Task: estimate the r2SCAN+rVV10 result for an unsupported 8-cation-layer (101) slab cleaved from ferroelectric o-Hf₀.₅Zr₀.₅O₂ (Pca21) (c-axis polarization, alternating hafnium and zirconium planes, HCl uptake of 3 per 37 Å² per side) (remark: not checked against measurements; it may have no barrier to the lower form; only metastable).
Answer: mean bond length of OH bound to 2 cations (inside the film) 2.20 Å and mean Bader charge of OH bound to 2 cations (inside the film) -0.74 e